r2SCAN+U run on CoGeF6 (R-3) finished: density = 4.29 g/cm³, energy above competing phases = -97 meV/atom